DFT results

Formula  Symmetry  Case  Method  Remark  DOS near E_F (about ±0.2 eV) [states/eV per atom]
tetragonal sodium indate  P4mm  in the CuInO2 lattice  PBEsol  doubtful  0.134